monoclinic ZrO2 in P21/c, C_i center, charge +1, spin 1/2, about C1 symmetry, nucleus: Zr with 7 O at 2.07 to 2.37 Å and 1 C at 2.34 Å, 2.34 Å from the atom with the most spin by r2SCAN on HSE06 geometries (remark: this charge is never the stable one) → quadrupole interaction constant eQV_zz/h for zirconium-91 17.1 MHz, net unpaired spin inside the atomic Voronoi polyhedron -0.009 electrons